First-principles data

- PdSi in #62, substitutional N (N_Si) in the off-centre configuration: RPBE (remark: not checked against measurements) relative formation energy of N (most stable site = 0) under extreme Pd-rich conditions, at which a native defect forms at no energy cost 0.29 eV, relative formation energy of N (most stable site = 0) under extreme Si-rich conditions, at which a native defect forms at no energy cost 2.98 eV, defect formation energy relative to the lowest-energy N site, with chemical potentials halfway between their extremes 1.63 eV
- Ru in #194, bound vacancy–oxygen pair, O next to 3 Ru: r2SCAN Bader charge on O -0.87 e, Bader atomic volume of oxygen 9.0 Å³
- freestanding 2H-phase WS₂ monolayer with one W atom replaced by Nb under 4% in-plane biaxial tension: HSE06 (remark: such sites, shapes and spins missed their lab check) net spin polarization N_↑ − N_↓ in the -1 charge state 0.0 μ_B, Nb–S bond length to the nearest neighbor (q = -1) 2.48 Å, net Bader charge of Nb in the -1 charge state 1.72 e
- Al₃Sc in #221, substitutional Si on the Al site (Si_Al): RPBE on r²SCAN geometries (remark: not checked against measurements) dissolution energy of Si with elemental bulk Si and Al as reference states 0.35 eV
- am-InGaZnO₄, O atom (bonded to 1 In, 1 Ga and 1 Zn; 3.22 Å from the defect) at interstitial H (charge +1; as a hydroxyl; nearest metals Zn at 2.4 Å, Ga at 2.5 Å, In at 2.8 Å, In at 2.9 Å and Zn at 2.9 Å): r2SCAN (remark: such values missed their lab check; a learned potential made the glass; includes a lasting rearrangement of the glass) nuclear quadrupole coupling constant C_Q of ¹⁷O 4.31 MHz, ηQ 0.88
- α-Al2O3 in R-3c, F on O's site next to interstitial H, charge 0, C1 symmetry, local vibrational mode: the highest of 3: RPBE at r²SCAN's lattice harmonic vibrational frequency (80-site supercell, single k-point) 1788 cm⁻¹
- β-Si3N4(0001) with 6.0 F and 6.0 NH per nm², recoil ejection of H from the surface, kick along the outward normal to the H atom, which has 1 H-N bond to the surface and lies 0.45 Å below the highest atom, 1.50 nm² cell at 0 K, one trajectory after a recoil of 5.455 eV: r²SCAN molecular dynamics peak pull-back force F_max(H) 5.43 eV/Å, displacement of H along the outward surface normal at the maximum restoring force 0.44 Å, polar angle of the outgoing velocity as the H comes free 32 °, in-plane kinetic energy of H on leaving the surface 0.08 eV, substrate kinetic energy as the hydrogen atom escapes from the surface 0.13 eV, displacement of the most displaced slab atom as the hydrogen atom clears the surface 0.11 Å
- aluminum in place of an tungsten atom in amorphous W₆₄B₂₀N₁₆, mean over sites: r2SCAN (remark: not checked against measurements; a learned potential made the glass; some hops don't start from their lowest state; sites were chosen for an easy hop of the host's atom) dopant–vacancy pair binding energy, adjacent W vacancy, positive if attractive 0.22 eV
- 2H-MoSe₂ (space group P63/mmc) doped with 2.0×10²¹ cm⁻³ tantalum occupying 12.5% of the molybdenum sites, bulk layered crystal, periodic array of neutral dopants, at the undoped r2SCAN+rVV10 lattice, no spin-orbit coupling: r²SCAN on r²SCAN+rVV10 geometries (remark: not checked against measurements) Fermi level depth below the valence band maximum (undoped host, rigid-band approximation, same hole concentration) 0.466 eV, DOS at the Fermi level in the rigid-band approximation (undoped host, same hole density) 1.3e+22 per eV per cm³
- SiHF₃* dissociation to SiHF₂* + F* on Si-terminated IrSi(011) (cell axes ordered b < a < c): harmonic transition-state theory on RPBE//rev-vdW-DF2 (remark: the path may rise further; only an estimate, as no saddle converged; further bonds break past the saddle; the reactant is unbound in this method, so this means little) log10 of the forward rate constant in s⁻¹ at 200 °C 8.2, log10 of the forward rate constant in s⁻¹ at 300 °C 8.8, log10 of the forward rate constant in s⁻¹ at 400 °C 9.2
- amorphous Ga-Zn oxide (Ga:Zn = 1:5), O atom (of a hydroxyl; neighbours Ga at 1.91 Å (which has 4 O), Zn at 2.02 Å (4 O), Zn at 2.21 Å (4 O); H at 1.015 Å; 1.01 Å from the defect) at interstitial H (charge -1; as a hydroxyl; nearest metals Zn at 2.2 Å, Ga at 2.3 Å, Zn at 2.5 Å, Zn at 2.6 Å and Zn at 2.7 Å): LAK on r²SCAN geometries (remark: such values missed their lab check; a learned potential made the glass; metals trap two of the electrons, and in HSE06 such forms are almost never as stable as charge +1; includes a lasting rearrangement of the glass; the sign means little, as η is near 1) nuclear quadrupole coupling constant C_Q of ¹⁷O -4.63 MHz, ηQ 1
- cubic CaF₂, Ru interstitial (Ruᵢ): r²SCAN with HSE06 band edges (remark: a lower state may be missing; less sure for a partly filled d or f shell; an unsure finite-size correction; the host's gap may be too narrow) transition level ε(+3/+2) measured from the VBM 3.04 eV, transition level ε(+3/+2) measured down from the CBM 6.40 eV, transition level ε(+2/+1) measured from the VBM 4.04 eV, transition level ε(+2/+1) measured down from the CBM 5.41 eV
- Ir(211)-mediated conversion of the BOC(CH₃)(CHC(CH₃)(O)) adsorbate to acetylacetonate and B adspecies, acac: acetylacetonate: harmonic transition-state theory on optB88-vdW//rev-vdW-DF2 (remark: the same calculation in rev-vdW-DF2 missed its lab check on barriers) log10 of the forward rate constant in s⁻¹ at 200 °C 1.4, log10 of the forward rate constant in s⁻¹ at 300 °C 3.5, log10 of the forward rate constant in s⁻¹ at 400 °C 4.9, log10 kb (s⁻¹ per site, unit coverages) at 300 °C 4.8
- vacant O site near the interface of SiO₂ on 4H-SiC (0001) and (000-1), 0.9 Å into the amorphous SiO2 from interface 1, the Si face, (0001), of 4H-SiC against SiO2, at a site bonded to 2 Si: HSE06 (remark: one site in one model; this method missed its lab check) E(+2/0) − EV in terms of the 4H-SiC valence band edge 0.35 eV, ε(+2/0) relative to the conduction band minimum of 4H-SiC, measured downward 2.79 eV, ε(+2/0) − E_VBM, a-SiO₂ 2.57 eV, (+2/0) charge transition level below the CBM of amorphous SiO₂ 4.90 eV
- (3̄11) twin boundary in m-HfO₂: HSE06 (remark: not checked against measurements) γGB 1.204 J m⁻²
- reaction Ti(C6H6)* → Ti* + C6H6* on Si-terminated C49-TiSi2(021) (axes a < c < b): RPBE//rev-vdW-DF2 (remark: only an estimate, as no saddle converged) ETS − EIS, with the adsorbed reactant as initial state 1.70 eV
- Si₃Ti₅ in #193, substitutional Co on the Si site (Co_Si), rich limits set by the pure elements or spontaneous vacancies, ignoring other compounds: RPBE on r²SCAN geometries (remark: not checked against measurements) dissolution energy of Co from bulk Co (Ti-rich) -0.17 eV, dissolution energy of Co from bulk Co (Si-rich) 1.83 eV
- clean NiAl(110) surface, N atom (bonded to 2 C and Si) of intact adsorbed SiH2(NMe2)2, coverage 1.08 per nm²: r²SCAN ΔSCF on r²SCAN+rVV10 geometries (remark: not checked against measurements) initial-state part of the N 1s shift (relative to N bonded to 2 C and Si in gaseous SiH2(NMe2)2, after adding the adsorbate-free surface's work function) 1.89 eV
- YCo2Si2 in I4/mmm, r2SCAN structure: LAK ballistic conductance per unit area across the (001) plane 0.592 ×10¹⁵ S/m², ballistic conductance per unit area across the (100) plane 0.398 ×10¹⁵ S/m², ballistic conductance per unit area across the (110) plane 0.381 ×10¹⁵ S/m², ballistic conductance per unit area across the (101) plane 0.433 ×10¹⁵ S/m², ballistic conductance per unit area across the (111) plane 0.407 ×10¹⁵ S/m²
- gaseous AlH2(py), name: dihydrido(pyridine)aluminium: ωB97M-V//ωB97X-D3(BJ) (remark: not checked against measurements) ionization energy (adiabatic) 5.20 eV
- amorphous In-Ga-Zn-O (In:Ga:Zn = 1:3:6), Zn atom (bonded to 4 O; 3.68 Å from the defect) at interstitial H (charge -1; as H on metal; nearest metals Zn at 1.6 Å, Zn at 1.7 Å, Zn at 2.7 Å, Zn at 3.0 Å and Zn at 3.0 Å): r2SCAN (remark: not checked against measurements; a learned potential made the glass; usually not the lowest form at this charge; without the cell's charged background, about 0.2 eV higher per unit of positive charge; with the core hole its sign may differ) initial-state Zn 1s binding energy relative to the average for zinc in the defect-free film 0.08 eV, defect-induced initial-state shift in the Zn 1s binding energy of the same atom -0.39 eV
- the gas-phase dissociative electron attachment e⁻ + MgF → Mg + F⁻: r²SCAN-D4//ωB97X-D3(BJ) (remark: not checked against measurements) 0 K thermochemical limit for the reaction 1.43 eV
- polar dissociation of an isolated RuI(CO) molecule to Ru(CO)⁺ and I⁻ by electron impact: r²SCAN-D4//ωB97X-D3(BJ) (remark: not checked against measurements; a ground state's spin is unsure) 0 K thermochemical limit for the reaction 7.27 eV
- interstitial H in amorphous In-Ga-Zn oxide (In:Ga:Zn = 1:4:1), 174-atom sample no. 8: HSE06 (relaxed in HSE06) + transition-state theory with r²SCAN prefactors (remark: a learned potential made the glass; the activation energy is too high, to judge by measurements) log₁₀(D / cm² s⁻¹) in charge state +1 at 100 °C -20.0, log₁₀(D / cm² s⁻¹) in charge state +1 at 200 °C -15.8, log₁₀(D / cm² s⁻¹) in charge state +1 at 300 °C -13.1, log₁₀(D / cm² s⁻¹) in charge state +1 at 400 °C -11.2
- amorphous In-Ga-Zn-O (In:Ga:Zn = 10:1:1), O atom (bonded to 4 In at 2.11 to 2.23 Å), defect-free, quenched sample 3: LAK on r²SCAN geometries (remark: such values missed their lab check; a learned potential made the glass) nuclear quadrupole coupling constant C_Q of ¹⁷O -1.65 MHz
- gaseous HfCl4(NMe3), name: tetrachloro(trimethylamine)hafnium: binary-encounter-Bethe (BEB) theory on Hartree-Fock orbitals with an ωB97M-V threshold (remark: not checked against measurements; Hartree-Fock's electronic state may differ from DFT's) Maxwellian-averaged ionization rate coefficient at an electron temperature of 2 eV 3.6e-16 m³/s, Maxwellian-averaged ionization rate coefficient at an electron temperature of 3 eV 3.7e-15 m³/s, Maxwellian-averaged ionization rate coefficient at an electron temperature of 5 eV 2.9e-14 m³/s, Maxwellian-averaged ionization rate coefficient at an electron temperature of 10 eV 1.7e-13 m³/s
- the gas-phase reaction Al(C2H5)2(hfac) → AlH(C2H5)(hfac) + C2H4, hfac: hexafluoroacetylacetonate: rev-vdW-DF2//PBE0-D3(BJ) (remark: not checked against measurements) molar enthalpy of reaction at 298 K 117.1 kJ mol⁻¹
- amorphous SiO2 with 4.1 OH per nm², band of the bend of CH bonded to two C (the 6th highest in wavenumber of 6 such; one mode per cell) at the reacting site after the step O-H* + SiPh(OMe)3 → O-SiPh(OMe)2* + MeOH, 1.5 nm² cell: r²SCAN+rVV10 (remark: not checked against measurements; one small patch, and a learned potential made the glass; the product may have lower forms) IR intensity per cell with the field normal to the surface 1.0 km/mol
- InP in #216, in uniaxial strain normal to (100), lateral lattice held: HSE06 on r²SCAN geometries (remark: on a coarse k-mesh that may miss the band edges) band gap at the r2SCAN maximum stress 0.00 eV
- gas-phase dissociation ReMe3 → ReMe2 + CH3: B2GP-PLYP-D3(BJ)//ωB97X-D3(BJ) (remark: not checked against measurements) BDE at 0 K 2.62 eV
- the gas-phase reaction SiH3(NMe2) → SiH2 + HNMe2: PBE0-D3(BJ) (remark: not checked against measurements) reaction enthalpy change, ΔH_rxn (298 K) 280.6 kJ mol⁻¹, ΔS_rxn at 298 K and 1 bar 152 J/(mol K)
- free-standing brookite TiO₂(100) slab with 6 cation layers, indexed on a 9.2 × 5.4 × 5.1 Å cell, with 1 NH3 taken up on each face per 28 Å² cell: r²SCAN+rVV10 (remark: not checked against measurements) average cation Bader charge in cation layer 1 from the surface (averaged over both surfaces) 2.27 e, average cation Bader charge in cation layer 2 from the surface (averaged over both surfaces) 2.35 e, average cation Bader charge in cation layer 3 from the surface (averaged over both surfaces) 2.35 e